Calculated properties

At the optB88-vdW level, V3S2 [I4/mmm] shows an enthalpy of formation of -0.83 eV/atom.

At the GGA-PBEsol level, B2 NiMn (-1.6% uniaxial strain along [110]) shows a net magnetization of 2.15 μB per atom.

According to GGA-PBEsol, V5Mo2 [I4/mmm] (remark: without LO-TO splitting) has an ω_max(Γ) of 295 cm-1.

According to LDA, Ti3W2Zn [Cmmm] (remark: doubtful: it includes the strain energy of another functional's geometry) has an enthalpy of formation of -0.07 eV/atom.

At the r²SCAN level, HfNiCu [I4mm] (remark: without LO-TO splitting) shows an ω_max(Γ) of 216 cm-1.

At the r²SCAN level, Ca2Sn3 [Immm] shows a ρ_calc of 4.903 g/cm³, a mean nearest-neighbor separation of 3.112 Å, an a of 4.430 Å, a cell parameter along the b axis of 7.013 Å, a c of 9.512 Å and an average distance from the Sn site to the atoms in its nearest-neighbour shell of 2.997 Å.

According to r2SCAN+D3(BJ), Hf2SnS2Se4 [P3m1] has a volume per atom of 24.5 Å³ per atom.

At the r2SCAN+D4 level, Sr3CuAg2As3 [R32] (at 6 GPa) shows a volume per atom of 22.1 Å³ per atom.